Simulation summary

detailed balance with unit sticking on optB88-vdW//rev-vdW-DF2 predicts that a CH$_3$CH$_2$CH$_2$CH$_3$ surface species on tetragonal MoSi$_2$(110) with Mo and Si in the outermost layer (remark: the same calculation in rev-vdW-DF2 missed its lab check on binding energies) has a base-10 logarithm of the desorption rate constant in s⁻¹ at 200 °C of 9.8, a base-10 logarithm of the desorption rate constant in s⁻¹ at 300 °C of 10.9 and a base-10 logarithm of the desorption rate constant in s⁻¹ at 400 °C of 11.6.